## La₄PdRh (space group P4/mcc)
SevenNet-l3i5 (machine-learned potential) results
remark: without LO-TO splitting
highest Γ-point phonon frequency: 119 cm⁻¹

## Ag₄ScY (space group P4/mmm)
PBEsol results
remark: without LO-TO splitting
highest Γ-point phonon frequency: 221 cm⁻¹

## Nb₅Ru₆Ta (space group Immm)
PBEsol results
remark: without LO-TO splitting
highest Γ-point phonon frequency: 242 cm⁻¹

## Al₂Ru₃TaTi₄ (space group P4mm)
PET-MAD-S 1.6 (machine-learned potential) results
remark: doubtful: it relaxed to a cell whose proportions differ from the given one's by over 8%; without LO-TO splitting
highest Γ-point phonon frequency: 327 cm⁻¹

## AgCo₂Cu (space group R3m)
EAM (force field) results
remark: without LO-TO splitting
highest Γ-point phonon frequency: 281 cm⁻¹

## In₃PSb₂ (space group Cm)
PBEsol results
remark: without LO-TO splitting
highest Γ-point phonon frequency: 291 cm⁻¹

## Sr2Ag2Ge (space group C2/c)
PET-OMat-S (machine-learned potential) results
remark: without LO-TO splitting
highest Γ-point phonon frequency: 136 cm⁻¹

## Ga₂IrSc (space group Cmcm)
PBEsol results
remark: without LO-TO splitting
highest Γ-point phonon frequency: 235 cm⁻¹

## AuIn₂Pd₈ (space group C2/m)
PBEsol results
remark: without LO-TO splitting
highest Γ-point phonon frequency: 205 cm⁻¹

## MnNi5 (space group Cmmm)
MACE-MPA-0 (machine-learned potential) results
remark: without LO-TO splitting
highest Γ-point phonon frequency: 251 cm⁻¹

## YTlSSe (space group P63mc)
PBEsol results
remark: without LO-TO splitting
highest Γ-point phonon frequency: 280 cm⁻¹

## IrRhTi₄ (space group P4/mmm)
PBEsol results
remark: without LO-TO splitting
highest Γ-point phonon frequency: 355 cm⁻¹

## Ga₂Mn₂Se₅ (space group P3̄m1)
rVV10 results
remark: not the ground state; without LO-TO splitting
highest Γ-point phonon frequency: 258 cm⁻¹

## AgAu₃In₅ (space group I4̄m2)
PBEsol results
remark: without LO-TO splitting
highest Γ-point phonon frequency: 157 cm⁻¹

## AgAl₃Mn₂ (space group P4/mmm)
PBEsol results
remark: without LO-TO splitting
highest Γ-point phonon frequency: 347 cm⁻¹

## AgSc₄Zn (space group P4/mmm)
PET-OMat-S (machine-learned potential) results
remark: without LO-TO splitting
highest Γ-point phonon frequency: 191 cm⁻¹